Computed values

1. (120)-oriented Sc20O19 surface [No. 87]: r2SCAN meta-GGA r²SCAN adsorption energy E_ads of molecularly adsorbed CH4 -0.15 eV
2. PuTl7 [Fm-3m], (111) surface: r2SCAN meta-GGA r²SCAN adsorption energy E_ads of molecularly adsorbed CH4 -0.23 eV